Simulation summary

Calculations on $\mathrm{Cu_{Cr}}$ in TiCrP [P$\bar{6}$2m] (1 in 9) with WC yield a DOS within ~0.4 eV of E$_F$ of 0.585 states/eV per atom.